{"compound": "NaAsTe2", "space_group": "C2/c", "method": "r²SCAN+rVV10", "remark": "the crystal is unstable", "energy of decomposition releasing solid tellurium [eV per Te atom]": 0.03}
{"compound": "tetragonal BeTe2Zn", "space_group": "P-4m2", "method": "r²SCAN+rVV10", "remark": "the crystal is unstable", "energy of decomposition releasing solid tellurium [eV per Te atom]": 0.85}